Computed values

Formula & Space group & Case & Theory & Remark & Basal-plane resistivity due to electron-phonon scattering at 300 K [μΩ·cm] & Phonon-limited resistivity along the c axis at 300 K [μΩ·cm] & Electron-phonon coupling parameter & Electron mean free path at 300 K [nm] \\
\hline
SrTiPt & P4/nmm, no. 129 & - & DFT-r2SCAN & - & 24.00 & 207.2 & 0.325 & 5.418 \\
Ti2Ag & I4/mmm & - & DFT-r2SCAN & - & 24.84 & 17.22 & 0.289 & 7.767 \\
Mo2Ge & I4/mmm & - & DFT-PBEsol & - & 34.57 & 35.95 & 0.900 & 2.960 \\
PtPd3 & P-6m2 & - & DFT-PBEsol & - & 13.34 & 29.15 & 0.450 & 4.082 \\
Ti3Cu4Si2 & P-62m & on the lattice of Ti3Cu4Ge2 & DFT-PBEsol & doubtful & 84.09 & 72.33 & 0.260 & 3.651 \\
TiTaInC & P6$_3$mc, no. 186 & - & DFT-r2SCAN & - & 23.13 & 24.94 & 0.271 & 11.89 \\
BaPt$_2$As$_2$ & I4/mmm, no. 139 & - & DFT-r2SCAN & - & 18.30 & 42.98 & 0.538 & 6.937 \\
AlSc$_3$Ru$_2$ & P4/mmm, no. 123 & - & DFT-r2SCAN & - & 8.020 & 19.08 & 0.240 & 14.07 \\